Computed values

- B1 MgO, Ti–vacancy complex (Ti_Mg–V_O), charge -1, spin 3/2, about C4v symmetry: PBEsol on HSE06 geometries (remark: not a gapped ground state in this method) net spin on all the Mg atoms 0.54 electrons, net spin on all the O atoms 0.43 electrons, net spin on all the Ti atoms 2.03 electrons